Within r2SCAN+D3(BJ), the (11-20) surface of NaSnN (space group P63mc) (10.0 Å film) is found to have an ionization energy of 3.58 eV.